DFT-r2SCAN gives an O atom (bonded to 2 In and 1 Ga; 2.94 Å from the defect) at an O vacancy (charge 0; the missing O was bonded to 1 In and 2 Ga; nearest metals Ga at 1.7 Å, In at 2.0 Å, Ga at 2.1 Å, Ga at 3.0 Å and Zn at 3.3 Å) in amorphous InGaZnO4 generated with a cooling rate of 270 K/ps (remark: such values missed their lab check; a learned potential made the glass) a nuclear quadrupole coupling constant C_Q of ¹⁷O of 4.06 MHz and an electric-field-gradient (EFG) asymmetry η of 0.81.